a shorted capacitor of wurtzite Al0.67Sc0.33N (0001) between SrO-ended SrIrO3(001) electrodes, 8 cation planes thick, ordered alloy with zigzag chains of the rarer cation, cubic perovskite SrIrO3 strained to fit the film, single domain, polarity named as it started, at the interface that the polarization points away from | r2SCAN+rVV10 (remark: not checked against measurements; the electrode is strained by up to 5.1%; the film didn't stay uniform, so its phase and any polarization are only the starting ones; an electrode reconstructed; an interface reacted; the film reconstructed here) | Sc(film)–Sr(electrode) contacts per unit interface area: 10.9 per nm² | closest Sc(film)···Sr(electrode) contact: 3.46 Å | mean contact distance d(Sc_film–Sr_electrode): 3.74 Å